{"compound": "Zr₅TiN₆", "space_group": "#12", "method": "GGA-PBEsol", "DOS near E_F (about ±0.4 eV) [states/eV per atom]": 0.374}
{"compound": "K₂HfH₄F₂", "space_group": "#38", "method": "GGA-PBEsol", "ε_s": 7}
{"compound": "NbMoWPt₂Si₆", "space_group": "#8", "method": "LDA (VWN)", "DOS near E_F (about ±0.4 eV) [states/eV per atom]": 0.477}
{"compound": "ScBi2SeS3Cl", "space_group": "Cm", "method": "HSE06", "calculated band gap E_g [eV]": 2.4}